First-principles data

[r2SCAN meta-GGA] polar orthorhombic HfO2 [Pca2_1], Ti_Hf defect, μ_tot(q = 0) = 0 μB, μ_tot(q = -1) = 1 μB (remark: such values missed their lab check): PL FWHM (0 K, electron capture, initial charge 0) = 0.53 eV, full width at half maximum of the emission band at 0 K for hole capture at charge -1 = 0.52 eV